## MoCo3Si4 in R3, (10-10) in-plane biaxial strain of +3%
PBEsol results
remark: doubtful: the average over energy may be far from the value at the Fermi level itself, and can even change the other way
electronic DOS in a window of about ±0.2 eV centered on the Fermi energy: 0.763 states/eV per atom

## Ba2RhPdSn4 in Amm2, (100) in-plane biaxial strain of -1.5%
PBEsol results
strain energy per atom: 2.746 meV per atom
⟨σ_∥⟩ (tension positive): -1.130 GPa

## YPt3Ge in P4mm
r2SCAN results
elastic stiffness coefficient c33: 203.3 GPa
elastic stiffness coefficient c44: 35.81 GPa
Hill-averaged Poisson ratio: 0.324
longitudinal sound velocity v_l (polycrystalline): 3.900 km/s
aggregate shear-wave velocity V_S: 1.992 km/s
Debye temperature Θ_D from the average sound velocity: 250.6 K

## Sc6WO12 in R-3, ε_[1-100] = -2%, uniaxial
MACE-MPA-0 (machine-learned potential) results
strain energy per atom: 2.622 meV per atom
uniaxial stress (tension positive): -3.532 GPa

## CdPb4SeTe4 in Imm2
r2SCAN results
remark: doubtful
reciprocal of the direction-averaged inverse hole effective mass: 0.206 m₀

## MgZnSiO4 in Cm
WC results
effective mass of electrons: 0.34 m₀

## Pt2Se3 in R-3m
r²SCAN+D3(BJ) results
electronic DOS in a window of about ±0.2 eV centered on the Fermi energy: 0.240 states/eV per atom

## Mg2GeS4 in P-3m1, using the Mg2SiS4 cell parameters
TASK results
calculated E_g (direct): 3.058 eV

## Mg6Pd2AlGa in Pmm2, -0.5% uniaxial strain along [010]
HSE06 results
electronic DOS in a window of about ±0.2 eV centered on the Fermi energy: 0.304 states/eV per atom
uniaxial stress (tension positive): -0.425 GPa

## ZrVSb in I4/mmm
PET-MAD-S 1.6 (machine-learned potential) results
VRH shear modulus G: 32.12 GPa
Hill-averaged Young's modulus: 88.01 GPa
elastic stiffness coefficient c11: 123.4 GPa
elastic stiffness coefficient c12: 95.56 GPa
elastic stiffness coefficient c13: 103.7 GPa
elastic stiffness coefficient c33: 195.7 GPa

## VPt2SSe5 in Cm
v2-sregTM results
magnetic moment per atom: 0.11 μB/atom

## Hf4CoSe8 in C2/m
HISS results
magnetic moment per atom: 0.18 μB/atom

## InGa3PAs2Sb in P1
HSE06 results
ΔE_f: -0.36 eV/atom

## Ga3Al2N4P in R3m
r2SCAN results
cell volume per atom: 12.5 Å³/atom

## IrAu7 in Fm-3m
mBEEF results
electronic DOS in a window of about ±0.2 eV centered on the Fermi energy: 0.568 states/eV per atom

## NaUO4 in R-3m, (0001) in-plane biaxial strain of +3.6%
r²SCAN+SOC results
calculated band gap: 0.00 eV